DFT results

[PET-OMAD-S (machine-learned potential)] monoclinic CdTlNaS2 [C2/m]: lowest zone-center optical phonon frequency (negative if imaginary) = 31.72 cm-1
[PBEsol] tetragonal Ru6WNbSi4 [I4/mmm], under 2 GPa pressure (remark: without LO-TO splitting): top zone-centre optical mode = 423 cm-1
[LDA] cubic IrHfLiGe [F-43m]: cell volume per atom = 14.5 Å3/atom
[AM05] monoclinic TaInTe4 [P2/c]: cell volume per atom = 30.3 Å3/atom
[HSE06] orthorhombic VSi [Pnma] (remark: without LO-TO splitting): top zone-centre optical mode = 490 cm-1
[rVV10] rhombohedral GaBiO3 [R-3] (remark: doubtful: it relaxed to a cell whose proportions differ from the given one's by over 8%): cell volume per atom = 14.6 Å3/atom
[r²SCAN] IrPt4 [I4/m], +2% uniaxial strain along [110], other dimensions held: density of electronic states g(E) within roughly 0.2 eV on either side of the Fermi level = 1.496 states/eV per atom, E_strain = 7.138 meV/atom, uniaxial stress σ (positive in tension) = 7.150 GPa
[HISS] ScNi2Zn [Immm]: calculated energy gap = 0.00 eV
[SevenNet-l3i5 (machine-learned potential)] cubic PbNi2Sc [Fm-3m] (remark: without LO-TO splitting): top zone-centre optical mode = 204 cm-1
[r2SCAN+SOC] VNbP2 [P-3m1]: density of electronic states g(E) within roughly 0.2 eV on either side of the Fermi level = 0.540 states/eV per atom, Fermi velocity averaged over the Fermi surface = 2.646 10⁵ m/s
[PBEsol] hexagonal TiHfP [P-62m]: calculated energy gap = 0.00 eV
[HSE06] triclinic AlMnAgTe3 [P1]: net magnetization = 0.00 μ_B/atom
[r²SCAN] rhombohedral CrRbF6 [R-3], (0001) biaxial strain, ε = -3.6% (remark: without LO-TO splitting): top zone-centre optical mode = 668 cm-1
[HSE12s] rhombohedral LaFeO3 [R-3c]: net magnetization = 1.00 μ_B/atom; vs measured: LaFeO3 (orthorhombic perovskite, Pnma): saturation moment per atom = 0.0088 μB (single crystal, in a saturating field, weak ferromagnetic moment of canted antiferromagnet, bulk)
[LDA] MgCdHgTe3 [Cm]: orientationally averaged effective hole mass (harmonic average) = 0.160 m0
[PET-OMat-S (machine-learned potential)] tetragonal RhZrHf2 [P4/mmm] (remark: without LO-TO splitting): top zone-centre optical mode = 172 cm-1
[LDA] trigonal VZrHf2N4 [P3m1] (remark: doubtful: it includes the strain energy of another functional's geometry): formation energy = -2.08 eV/atom
[rSCAN] CsNa2I3 [P-3m1]: formation energy = -1.63 eV/atom
[LDA] stannite InCuZn2S4: formation energy = -0.74 eV/atom
[r²SCAN] Mg2SiSe4 [Fd-3m]: lowest zone-center optical phonon frequency (negative if imaginary) = 74.32 cm-1, extraordinary minus ordinary refractive index = 0.000
[PET-MAD-S 1.6 (machine-learned potential)] tetragonal Y4SbS3 [I4/mmm]: elastic stiffness coefficient c44 = 27.63 GPa, Hill-averaged Poisson ratio = 0.273, longitudinal wave speed cL in a polycrystal = 5.261 km/s, transverse sound velocity vt of the polycrystalline aggregate = 2.941 km/s, θD from elastic constants = 340.6 K
[r²SCAN] RbKAuAs [Ama2]: cell volume per atom = 31.3 Å3/atom
[PBEsol] cubic ScNaCs2H6 [Fm-3m]: lowest zone-center optical phonon frequency (negative if imaginary) = 70.55 cm-1, orientationally averaged electronic relative permittivity εr,∞ = 3.754, polarization-averaged long-wavelength refractive index = 1.938, extraordinary minus ordinary refractive index = 0.000
[r²SCAN] tetragonal Mn2La2O3Te2 [I4/mmm], (100) biaxial strain, ε = -0.8%: calculated energy gap = 1.10 eV